r²SCAN run on Zr4CuP (space group P4/mcc), (001) surface finished: WF = 4.1 eV
r²SCAN run on orthorhombic Hf3NiO (space group Cmcm), (130) face, spin-unpolarized finished: WF = 3.8 eV
r²SCAN run on BaPt2Al5 (space group Immm), (001) surface finished: WF = 3.1 eV
r²SCAN run on cubic Rh3Si7 (space group Im-3m), (211) face finished: WF = 4.8 eV
r²SCAN run on tetragonal SbTiZr (space group I4/mmm), (112) face finished: WF = 4.0 eV
r²SCAN run on tetragonal Ag4Cu3 (space group I4/mmm), (110) face finished: WF = 4.3 eV
GGA-PBEsol run on C54 titanium disilicide (space group Fddd), (001) face finished: WF = 3.7 eV; vs measured: TiSi2 (Fddd): work function = 4 eV (approximate mid-value of reported values)
DFT-LDA run on tetragonal Mo4Ta3Ti2 (space group I4/mmm), (114) face finished: WF = 4.4 eV
r²SCAN run on orthorhombic GaTa (space group Cmcm), (150) face finished: WF = 3.9 eV
r2SCAN+rVV10 run on hcp Cu (space group P63/mmc), (10-10) surface finished: WF = 4.8 eV; vs measured: Cu (Fm-3m): work function = 4.7 eV (approximate value, photoelectric)
r²SCAN run on hexagonal Au3La (space group P63/mmc), (30-31) face finished: WF = 3.9 eV
r²SCAN run on CaCuIn2 (space group Cmcm), (041) surface finished: WF = 3.6 eV
r²SCAN run on FeB-type zirconium monogermanide, (001) face finished: WF = 3.8 eV
r2SCAN+rVV10 run on InSnTe2 (space group R-3m), (10-14) surface finished: WF = 4.5 eV
r2SCAN+rVV10 run on Sc3GeSe2 (space group Immm), (103) surface finished: WF = 3.4 eV
r²SCAN run on orthorhombic ErPt (space group Pnma), (210) face finished: WF = 3.5 eV
r²SCAN run on hexagonal AlHf3 (space group P63/mmc), (0001) face finished: WF = 4.2 eV
r²SCAN run on orthorhombic Gd3Pt4Zn4 (space group Immm), (114) face finished: WF = 3.7 eV
r²SCAN run on orthorhombic InPd2 (space group Pnma), (001) face finished: WF = 4.4 eV
r²SCAN run on tetragonal AlHf2 (space group I4/mcm), (321) face finished: WF = 3.9 eV
r²SCAN run on orthorhombic Au2LiSi (space group Pnma), (101) face finished: WF = 4.2 eV
r2SCAN+rVV10 run on trigonal SnTe2Tl (space group P-3m1), (10-13) face finished: WF = 4.5 eV
r²SCAN run on orthorhombic Ga4HoNi (space group Cmcm), (150) face, spin-unpolarized finished: WF = 4.2 eV
r²SCAN run on orthorhombic Cd3PdRb (space group Imma), (001) face finished: WF = 2.8 eV